a-InGaZnO (In:Ga:Zn = 2:3:1), In atom (bonded to 6 O; 2.79 Å from the defect) at interstitial H (charge -1; as a hydroxyl; nearest metals Ga at 2.4 Å, Zn at 2.6 Å, In at 2.8 Å, Ga at 3.0 Å and Ga at 3.1 Å) by r2SCAN (remark: not checked against measurements; a learned potential made the glass; metals trap two of the electrons, and in HSE06 such forms are almost never as stable as charge +1; includes a lasting rearrangement of the glass; without the cell's charged background, about 0.2 eV higher per unit of positive charge; with the core hole its sign may differ) -> initial-state In 1s binding energy relative to the average for indium in the defect-free film 0.01 eV, initial-state ΔBE(In 1s) vs. the same atom without the defect 0.27 eV
a-InGaZnO (In:Ga:Zn = 2:1:1), In atom (bonded to 5 O; 3.57 Å from the defect) at an O vacancy with one H 2.6 Å away (charge -1; as H on metal; the missing O was bonded to 1 In, 1 Ga and 2 Zn; the metals nearest to the vacant site are Ga at 1.6 Å, In at 1.7 Å, Zn at 2.2 Å, Zn at 2.3 Å and Zn at 3.6 Å) by r2SCAN (remark: not checked against measurements; a learned potential made the glass; metals trap two of the electrons, and in HSE06 such forms are almost never as stable as charge +1; without the cell's charged background, about 0.2 eV higher per unit of positive charge; with the core hole its sign may differ) -> initial-state In 1s binding energy relative to the average for indium in the defect-free film 0.27 eV, initial-state ΔBE(In 1s) vs. the same atom without the defect 0.40 eV
amorphous form of In$_2$O$_3$, In atom (bonded to 5 O; 2.71 Å from the defect) at interstitial H (charge +1; as a hydroxyl; nearest metals In at 2.6 Å, In at 2.7 Å, In at 2.7 Å, In at 2.9 Å and In at 2.9 Å) by r2SCAN (remark: not checked against measurements; a learned potential made the glass; without the cell's charged background, about 0.2 eV higher per unit of positive charge; with the core hole its sign may differ) -> initial-state In 1s binding energy relative to the average for indium in the defect-free film -0.02 eV, initial-state ΔBE(In 1s) vs. the same atom without the defect 0.07 eV
a-In-Ga-O (cation ratio In:Ga = 3:1), In atom (bonded to 6 O; 3.71 Å from the defect) at an O vacancy (charge +2; the missing O was bonded to 3 In and 1 Ga; nearest metals In at 2.2 Å, Ga at 2.2 Å, In at 2.3 Å, In at 2.5 Å and In at 3.3 Å) by r2SCAN (remark: not checked against measurements; a learned potential made the glass; the structure isn't a minimum in HSE06; without the cell's charged background, about 0.2 eV higher per unit of positive charge; with the core hole its sign may differ) -> initial-state In 1s binding energy relative to the average for indium in the defect-free film 0.37 eV, initial-state ΔBE(In 1s) vs. the same atom without the defect 0.34 eV
a-In-Zn-O (cation ratio In:Zn = 2:1), In atom (bonded to 5 O; 2.87 Å from the defect) at interstitial H (charge -1; as H on metal; nearest metals Zn at 1.6 Å, Zn at 1.7 Å, In at 2.9 Å, In at 3.3 Å and Zn at 3.6 Å) by r2SCAN (remark: not checked against measurements; a learned potential made the glass; usually not the lowest form at this charge; includes a lasting rearrangement of the glass; without the cell's charged background, about 0.2 eV higher per unit of positive charge; with the core hole its sign may differ) -> initial-state In 1s binding energy relative to the average for indium in the defect-free film 0.34 eV, initial-state ΔBE(In 1s) vs. the same atom without the defect 0.40 eV
a-In-Ga-O (cation ratio In:Ga = 2:1), In atom (bonded to 7 O; to 6 O without the defect; 3.96 Å from the defect) at an O vacancy (charge 0; the missing O was bonded to 2 In and 2 Ga; nearest metals In at 1.8 Å, Ga at 1.8 Å, In at 2.1 Å, Ga at 2.3 Å and Ga at 3.7 Å) by r2SCAN (remark: not checked against measurements; a learned potential made the glass; with the core hole its sign may differ) -> initial-state In 1s binding energy relative to the average for indium in the defect-free film 0.01 eV, initial-state ΔBE(In 1s) vs. the same atom without the defect 0.00 eV
a-In-Zn-O (cation ratio In:Zn = 1:1), In atom (bonded to 6 O; 3.33 Å from the defect) at an O vacancy holding two H (charge 0; as two H on metals; the missing O was bonded to 3 In and 1 Zn; nearest metals Zn at 1.9 Å, In at 2.1 Å, In at 2.2 Å, In at 2.8 Å and In at 3.0 Å) by r2SCAN (remark: not checked against measurements; a learned potential made the glass; with the core hole its sign may differ) -> initial-state In 1s binding energy relative to the average for indium in the defect-free film 0.23 eV, initial-state ΔBE(In 1s) vs. the same atom without the defect 0.10 eV
a-In-Zn-O (cation ratio In:Zn = 5:1), In atom (bonded to 5 O; 2.57 Å from the defect) at an O vacancy holding two H (charge 0; as two H on metals; the missing O was bonded to 3 In; nearest metals In at 1.8 Å, In at 2.2 Å, In at 2.3 Å, In at 3.1 Å and In at 3.3 Å) by r2SCAN (remark: not checked against measurements; a learned potential made the glass; includes a lasting rearrangement of the glass; with the core hole its sign may differ) -> initial-state In 1s binding energy relative to the average for indium in the defect-free film -0.19 eV, initial-state ΔBE(In 1s) vs. the same atom without the defect 0.03 eV